Crystal & Space group & System & Functional & Remark & Result \\
\hline
unsupported 6-cation-layer Hf0.5Zr0.5O2 (-111) slab cleaved from the monoclinic P21/c phase & - & Hf and Zr in alternate planes, 2×1 cell, bare, doped with 1 Si for Hf per 88 Å² cell, dopants in the middle layers & r2SCAN+rVV10 & not checked against measurements; the k-mesh can miss a band edge & depth of the valence band maximum below the higher of the two surface vacuum levels 6.83 eV; ionisation energy I measured to the lower of the slab's two vacuum levels 6.63 eV; electron affinity of the surface with the higher vacuum level 3.06 eV; EEA on the low-vacuum-level side of the slab 2.86 eV; calculated Eg (counting any surface states) 3.77 eV \\
cubic Cu (copper) & No. 225 & Zn_Cu–Cl_Cu defect pair, 108-site supercell, 5.13 Å apart, on lattice sites 5.05 Å apart, sharing 1 host neighbour & r2SCAN & - & relaxation volume difference ΔΩ_rel (pair minus sum of isolated defects) -0.1 Å³; max. displacement of a matrix atom 0.09 Å; q_Bader(Zn) 0.29 e; closest Zn-Cu contact 2.49 Å; off-center displacement of Zn 0.03 Å; q_Bader(Cl) -0.61 e \\
hexagonal Ru (elemental ruthenium) & No. 194 & solute element W at the (0001)-oriented free surface, unreconstructed, with the A step (close-packed, with a square microfacet), on the vicinal (01-19) surface with terraces 10.5 Å wide on average, between A and B steps in turn, one W per 8.1 Å of step, with W in place of a top-layer Ru atom in the terrace's middle & PBEsol & - & vertical distance above the unrelaxed terrace plane -0.05 Å; closest W-Ru contact 2.57 Å \\
clean, dimerized Si0.5Ge0.5(100) with p(2x2) dimer buckling & - & O atom (bonded to H and C) of intact adsorbed acetylacetone (enol), coverage 0.82 per nm² & r2SCAN+rVV10 & one random arrangement of the alloy & bond distance R(O–H) 0.97 Å; bond distance R(O–C) 1.43 Å; height relative to the topmost heavy atom of the surface before adsorption 1.7 Å \\
K atom inserted into amorphous Ta50Si20N30 & - & relaxed from the largest voids, mean over sites & r2SCAN & this method missed its lab check; a learned potential made the glass; other atoms move most in some hops; single hops understate the barrier to diffusion & lowest hopping barrier (single jump) 2.12 eV; saddle-point energy of the lowest-barrier hop relative to bulk K 5.17 eV \\
regular Si-O bond near the interface of SiO2 on Si0.5Ge0.5(001) strained to Si & - & 0.6 Å into the Si0.5Ge0.5 from interface 1, total charge 0, reaction: Si-O + H2O → Si-OH + H-O & r2SCAN & one path at one site in one model; not checked against measurements & activation barrier in the forward direction 1.62 eV; reverse energy barrier 0.55 eV; energy of reaction (final minus initial state) 1.08 eV \\
reconstructed SrO-terminated tetragonal SrTiO3(001) after hydroxylation, with bridging OH on two Sr and lattice OH, in which 5.0 OH per nm² have been replaced by F & - & 1.21 nm² cell & HSE06//r2SCAN+rVV10 & - & modification-induced vacuum level shift, measured against the potential deep inside the slab 1.37 eV \\
amorphous SiO2 surface with OSiMe3 and OH densities of 2.1 and 2.1 nm⁻², respectively & - & O atom (in C2H4O; bonded to C, and to Si of the surface) of reacted MeCHO (turned into C3H7O (with CH3 from the slab, on Si)), coverage 0.69 per nm² & HSE06 ΔSCF on r2SCAN+rVV10 geometries & not checked against measurements; one small patch, and a learned potential made the glass; the surface is metastable, as it has a lower form; other products may be lower & core-level O 1s binding-energy shift (relative to O bonded to C in gaseous MeCHO) -1.91 eV \\